When the reaction Rh(CH2CHCHCH2)(Cp)* → Rh(CH2CHCHCH2)* + (Cp)* on Rh(100) is calculated with r²SCAN+rVV10//rev-vdW-DF2 (remark: the same calculation in rev-vdW-DF2 missed its lab check; an adsorbate's ring lies on the surface, and has nearly left its metal; it probably has a faster way to split), the activation barrier relative to the adsorbed reactant is 0.72 eV.